Simulation summary

1. D022 NbAl₃: PBEsol (remark: doubtful) intraband plasma frequency ω_p (isotropic average) 1.654 eV, ρλ figure of merit for c-axis transport 64.56 10⁻¹⁶ Ω m²
2. CaSi6 [Cmcm]: PBE+D3 N(E) within ~0.4 eV of E_F 0.251 states/eV per atom
3. In₂Fe₂CSe [P4mm]: PET-OMat-S (machine-learned potential) formation energy 0.1 eV per atom
4. ordered HgS₀.₅Se₀.₅ [P3m1], under biaxial strain of -3% in the (0001) plane, other dimensions fixed: WC lowest zone-center optical phonon frequency (negative if imaginary) 10.28 cm-1
5. MgLa2TiO6 [P21/c], +0.8% uniaxial strain along [100]: PBEsol total energy per atom referenced to zero strain 0.476 meV/atom, axial stress under uniaxial loading (tensile positive) 1.759 GPa
6. VMoN₂ [P3̄m1], (0001) plane strained biaxially by -3%: PBEsol N(E) within ~0.2 eV of E_F 0.430 states/eV per atom, average Fermi velocity 5.474 10⁵ m/s, total energy per atom referenced to zero strain 40.62 meV/atom, mean in-plane stress σ_∥ (positive = tensile) -25.32 GPa
7. VTe2, sheet: PBE magnetic moment per atom 0.3 μB per atom
8. ordered Sn₀.₅Si₀.₅O₂ [Fmmm]: PBEsol formation energy -2.0 eV per atom